ωB97X-D3(BJ) predicts that the reactant complex of the gas-phase ligand exchange Ni(acac)2 + AlI3 → Ni(acac)I + Al(acac)I2 (triplet; acac: acetylacetonate) has a C-Al distance (additional bond between the two reactants) of 2.07 Å, a C-Al Mayer bond order (additional bond between the two reactants) of 0.66, a total Hirshfeld charge on the first reactant's atoms of 0.17 e and a net spin population on the first reactant's atoms of 1.93.